When face-centered cubic gold(1 1 1) (film thickness 4.7 Å) is calculated with PBE+D4, the density of states within about 0.2 eV of the Fermi energy is 0.307 states/eV per atom.
When hexagonal ordered Ge0.75Si0.25 (P63mc) is calculated with DFT-LDA (remark: doubtful: the gap is so narrow that the bands may be crossed or inverted), the calculated electronic band gap is 0.13 eV.